Computed values

formula; space group; system; method; remark; result
wurtzite aluminium nitride; -; Sc-Mg pair (Sc_Al–Mg_Al), charge 0, spin 1/2, about Cs symmetry, nucleus: N with 2 Al at 1.84 Å, 1 Mg at 1.99 Å and 1 Sc at 2.05 Å, 3.22 Å from the atom with the most spin; PBEsol on HSE06 geometries; -; "isotropic ¹⁴N hfcc 2.02 MHz; ¹⁴N dipolar HFCC A_dip (A∥ = A_iso + 2A_dip) 4.27 MHz; e²Qq/h (¹⁴N) -0.51 MHz; integrated spin magnetization in the atom's Voronoi volume 0.089 electrons"
hexagonal gallium mononitride; -; interstitial Rh atom (Rh_i), charge 0, spin 1/2, about C1 symmetry, nucleus: N with 4 Ga at 1.91 to 2.12 Å and 1 Rh at 2.29 Å, 2.29 Å from the atom with the most spin; HSE06; -; "isotropic ¹⁴N hfcc 13.4 MHz; ¹⁴N dipolar HFCC A_dip (A∥ = A_iso + 2A_dip) 3.58 MHz; e²Qq/h (¹⁴N) 0.93 MHz; EFG asymmetry parameter η 0.61; integrated spin magnetization in the atom's Voronoi volume 0.066 electrons; l = 0 projected spin population in the atom's PAW sphere 0.005 electrons"
disilicon dinitride oxide; Cmc21; P-P pair (P_Si–P_Si), charge +1, spin 1/2, about C1 symmetry, nucleus: N with 1 P at 1.67 Å and 2 Si at 1.75 to 1.76 Å, 1.67 Å from the atom with the most spin; r²SCAN on HSE06 geometries; "this charge is never the stable one; in a test radical the isotropic part was over 25% off the all-electron value"; "isotropic ¹⁴N hfcc 29.0 MHz; ¹⁴N dipolar HFCC A_dip (A∥ = A_iso + 2A_dip) 4.38 MHz"
monoclinic hafnium(IV) oxide; -; N-Zr pair (N_i–Zr_Hf), charge +2, spin 1/2, about C1 symmetry, nucleus: N with 2 O at 1.35 to 1.36 Å, 1 Zr at 2.40 Å and 3 Hf at 2.59 to 2.93 Å, part of the defect and with the most spin; DD-PBE0 on HSE06 geometries; -; "isotropic ¹⁴N hfcc 42.5 MHz; ¹⁴N dipolar HFCC A_dip (A∥ = A_iso + 2A_dip) 42.4 MHz; e²Qq/h (¹⁴N) 5.16 MHz; integrated spin magnetization in the atom's Voronoi volume 0.670 electrons"
zircon-type ZrSiO4; -; N-N pair (N_O–N_O), charge -1, spin 1/2, about C1 symmetry, nucleus: N with 1 Si at 1.66 Å and 2 Zr at 2.04 to 2.19 Å, part of the defect, 2.76 Å from the atom with the most spin; PBEsol on HSE06 geometries; this charge is never the stable one; "isotropic ¹⁴N hfcc 9.69 MHz; ¹⁴N dipolar HFCC A_dip (A∥ = A_iso + 2A_dip) 9.85 MHz; e²Qq/h (¹⁴N) 1.66 MHz; integrated spin magnetization in the atom's Voronoi volume 0.208 electrons"
h-boron nitride; -; Be-B pair (Be_B–B_N), at the measured lattice, charge 0, spin 1/2, about Cs symmetry, nucleus: N with 3 B at 1.45 Å, 3.3 Å from the atom with the most spin; HSE06; -; "isotropic ¹⁴N hfcc 2.29 MHz; ¹⁴N dipolar HFCC A_dip (A∥ = A_iso + 2A_dip) 0.68 MHz; e²Qq/h (¹⁴N) -0.05 MHz; integrated spin magnetization in the atom's Voronoi volume 0.013 electrons; l = 0 projected spin population in the atom's PAW sphere 0.001 electrons; PAW-sphere p spin population of the atom 0.007 electrons"
beta-Si3N4; P63/m; Cd on Si's site, charge 0, spin 1, about Cs symmetry, nucleus: N with 2 Si at 1.73 Å and 1 Cd at 2.10 Å, with the most spin; DD-PBE0 on HSE06 geometries; -; "isotropic ¹⁴N hfcc 12.8 MHz; ¹⁴N dipolar HFCC A_dip (A∥ = A_iso + 2A_dip) 18.1 MHz; e²Qq/h (¹⁴N) 4.65 MHz; integrated spin magnetization in the atom's Voronoi volume 0.743 electrons"
rutile germanium(IV) oxide; -; N-Al pair (N_O–Al_Ge), charge +1, spin 1/2, about C1 symmetry, nucleus: N with 1 O at 1.42 Å, 1 Al at 1.89 Å and 1 Ge at 1.94 Å, part of the defect and with the most spin; PBEsol on HSE06 geometries; this charge is never the stable one; "isotropic ¹⁴N hfcc 24.5 MHz; ¹⁴N dipolar HFCC A_dip (A∥ = A_iso + 2A_dip) 36.7 MHz; e²Qq/h (¹⁴N) -5.78 MHz; integrated spin magnetization in the atom's Voronoi volume 0.689 electrons"